Calculated properties

Crystal, Symmetry, Theory, Result
CuO8Sc5, No. 216, "the study of doping limits (r2SCAN, against HSE06's band edges)", p-type pinning energy relative to the VBM 0.15 eV; n-type Fermi-level pinning position below the conduction band edge 2.02 eV
wurtzite-derived N3SbZn2, No. 36, "the study of doping limits (r2SCAN+rVV10, against HSE06's band edges)", p-type pinning energy relative to the VBM 0.84 eV; n-type Fermi-level pinning position below the conduction band edge -0.89 eV
Na4Bi3TaO12, R-3, "the study of doping limits (r2SCAN, against HSE06's band edges)", p-type pinning energy relative to the VBM 1.90 eV; n-type Fermi-level pinning position below the conduction band edge -0.89 eV
Ba2BiInS5, No. 62, "the study of doping limits (r2SCAN+rVV10, against HSE06's band edges)", p-type pinning energy relative to the VBM 0.34 eV; n-type Fermi-level pinning position below the conduction band edge 0.91 eV; larger of the doping-limit offsets EC − E_lim(n) and E_lim(p) − EV 0.91 eV
LaSb3S6, P21/c, "the study of doping limits (r2SCAN, against HSE06's band edges)", p-type pinning energy relative to the VBM 0.62 eV; n-type Fermi-level pinning position below the conduction band edge 0.90 eV; lesser of the p-type doping limit above EV and the n-type doping limit below EC 0.62 eV
N6SrZr4, No. 63, "the study of doping limits (r2SCAN, against HSE06's band edges)", p-type pinning energy relative to the VBM 1.27 eV; n-type Fermi-level pinning position below the conduction band edge -1.29 eV
CrVO4-type O4SiTi, -, "the study of doping limits (r2SCAN, against HSE06's band edges)", p-type pinning energy relative to the VBM 1.46 eV; n-type Fermi-level pinning position below the conduction band edge -0.83 eV
AlGeTe, No. 164, "the study of doping limits (r2SCAN+rVV10, against HSE06's band edges)", p-type pinning energy relative to the VBM -0.51 eV
Be4Se3S, P3m1, "the study of doping limits (r2SCAN, against HSE06's band edges)", p-type pinning energy relative to the VBM -0.84 eV; n-type Fermi-level pinning position below the conduction band edge 1.22 eV
wurtz-stannite CdLi2S4Sn, -, "the study of doping limits (r2SCAN, against HSE06's band edges)", p-type pinning energy relative to the VBM 1.01 eV; n-type Fermi-level pinning position below the conduction band edge 0.58 eV
NbOsSb, F-43m, "the study of doping limits (r2SCAN, against HSE06's band edges)", p-type pinning energy relative to the VBM -0.26 eV; n-type Fermi-level pinning position below the conduction band edge -0.48 eV
Mg11Se12Zn, No. 156, "the study of doping limits (r2SCAN+rVV10, against HSE06's band edges)", p-type pinning energy relative to the VBM 0.45 eV; n-type Fermi-level pinning position below the conduction band edge 0.76 eV; lesser of the p-type doping limit above EV and the n-type doping limit below EC 0.45 eV
Ga3LiMgSe6SiTe2, No. 1, "the study of doping limits (r2SCAN+rVV10, against HSE06's band edges)", p-type pinning energy relative to the VBM 1.01 eV; n-type Fermi-level pinning position below the conduction band edge 1.41 eV; lesser of the p-type doping limit above EV and the n-type doping limit below EC 1.01 eV
CdZnO2, Pmc21, "the study of doping limits (r2SCAN, against HSE06's band edges)", p-type pinning energy relative to the VBM 0.30 eV; n-type Fermi-level pinning position below the conduction band edge -2.11 eV
S4SbSmSr, No. 62, "the study of doping limits (r2SCAN+rVV10, against HSE06's band edges)", p-type pinning energy relative to the VBM 0.43 eV; n-type Fermi-level pinning position below the conduction band edge 0.86 eV; lesser of the p-type doping limit above EV and the n-type doping limit below EC 0.43 eV
HfRuTe, No. 216, "the study of doping limits (r2SCAN+rVV10, against HSE06's band edges)", p-type pinning energy relative to the VBM -0.08 eV; n-type Fermi-level pinning position below the conduction band edge -0.36 eV